{"compound": "Ti3Ni12Al", "space_group": "Im-3m", "method": "DFT-r2SCAN", "total magnetic moment per atom [μB/atom]": 0.00}